First-principles data

Crystal & Symmetry & Case & observed & Method & Remark & Result \\
\hline
NbReS3Te & P3m1 & - & - & DFT (LDA) & - & electronic DOS in a window of about ±0.2 eV centered on the Fermi energy 0.581 states/eV per atom \\
cubic perovskite strontium hafnate & - & - & band gap = 6.1 eV (cubic perovskite) & DFT-PBE & - & calculated band gap 3.84 eV \\
YScIn2N4 & R-3m & -4.5% uniaxial strain along [11-20], other dimensions held & - & DFT (r2SCAN) & without LO-TO splitting & highest phonon wavenumber at q = 0 (without LO–TO splitting) 636 1/cm \\
CaFCl & No. 216 & - & - & DFT-PBE & without LO-TO splitting & highest phonon wavenumber at q = 0 (without LO–TO splitting) 248 1/cm \\
Ni3PdGe2Si2 & No. 6 & -1% equibiaxial strain in (001) & - & MACE-MPA-0 (machine-learned potential) & - & E(ε) − E(0) 1.664 meV atom⁻¹; mean biaxial stress (tension positive) -2.003 GPa \\
InPdLu & No. 189 & -1% equibiaxial strain in (0001) & - & DFT (r2SCAN) & - & perpendicular strain ε⊥ along the (0001) normal 1.232 % \\
ordered Sn0.5Ge1.5SiN4 & No. 6 & -1.5% uniaxial deformation along [100] & - & DFT-PBEsol & - & calculated band gap 2.15 eV \\
ZnMg6O7 & No. 166 & +2% [11-20] uniaxial strain, lateral dimensions fixed & - & rigid-ion Morse (force field) & - & E(ε) − E(0) 3.487 meV atom⁻¹; uniaxial stress σ (positive in tension) 5.768 GPa \\
NiPt3GeSi3 & No. 6 & - & - & DFT (r2SCAN) & doubtful: it includes the strain energy of another functional's geometry & formation energy from the elements -0.57 eV/atom \\
ZnMg5Se6 & No. 123 & - & - & DFT (r2SCAN) & - & formation energy from the elements -1.30 eV/atom \\
fluorite-type cobalt disilicide & - & -1.6% equibiaxial strain in (001) & - & vdW-DF2 & without LO-TO splitting & highest phonon wavenumber at q = 0 (without LO–TO splitting) 309 1/cm \\
Bi2S3 & - & sheet, -1% biaxial strain in its plane & - & DFT-PBEsol & - & conduction-band effective mass 0.31 m₀ \\